{"formula": "monoclinic AlScDy2TeSe5", "sg": "Cm, monoclinic", "xc": "r2SCAN+D4", "bulk modulus [GPa]": 68}